First-principles data

HfPt2Zn (I4/mmm) was studied in r²SCAN, where its first-neighbor distance r(Hf–Pt) equals 2.80 Å and its first-neighbor distance r(Pt–Zn) equals 2.80 Å. SrRh2 (Fd-3m) was studied in r²SCAN, where its closest Rh–Rh contact distance equals 2.72 Å and its first-neighbor distance r(Sr–Rh) equals 3.19 Å. Within r²SCAN, NdNiAl (P-62m) is found to have a first-neighbor distance r(Ni–Al) of 2.58 Å and a first-neighbor distance r(Nd–Ni) of 2.92 Å. Within r²SCAN, CaCu5In (I-4m2) is found to have a closest Cu–Cu contact distance of 2.44 Å, a first-neighbor distance r(Cu–In) of 2.55 Å and a first-neighbor distance r(Ca–Cu) of 2.90 Å. Within r2SCAN+U+rVV10, NaHg2MnCl8 (P-1) is found to have a first-neighbor distance r(Mn–Cl) of 2.27 Å, a first-neighbor distance r(Hg–Cl) of 2.45 Å and a first-neighbor distance r(Na–Cl) of 2.74 Å. LaNi5Si3 (Cmcm) was studied in r²SCAN, where its first-neighbor distance r(Ni–Si) equals 2.22 Å and its first-neighbor distance r(La–Si) equals 3.15 Å. Within r2SCAN+rVV10, C12H16Br2CuN8 (C2/c) is found to have a first-neighbor distance r(N–H) of 1.02 Å, a first-neighbor distance r(C–H) of 1.08 Å, a first-neighbor distance r(C–N) of 1.32 Å, a first-neighbor distance r(Cu–N) of 1.98 Å and a first-neighbor distance r(H–Br) of 2.34 Å. AcPO (Cmcm) was studied in r²SCAN, where its closest P–P contact distance equals 2.29 Å and its first-neighbor distance r(Ac–O) equals 2.45 Å. Within r²SCAN, MnCo3 (Immm) is found to have a closest Co–Co contact distance of 2.42 Å and a first-neighbor distance r(Mn–Co) of 2.46 Å. CaScGa (Pnma) was studied in r²SCAN, where its first-neighbor distance r(Sc–Ga) equals 2.80 Å and its first-neighbor distance r(Ca–Ga) equals 3.10 Å. Within r²SCAN, Mg2AgGa2 (C2/m) is found to have a closest Ga–Ga contact distance of 2.54 Å, a first-neighbor distance r(Ag–Ga) of 2.58 Å and a first-neighbor distance r(Mg–Ga) of 2.81 Å. Within r²SCAN, Ba2In7Si (P-4m2) is found to have a closest In–In contact distance of 2.84 Å, a first-neighbor distance r(In–Si) of 2.87 Å and a first-neighbor distance r(Ba–In) of 3.75 Å.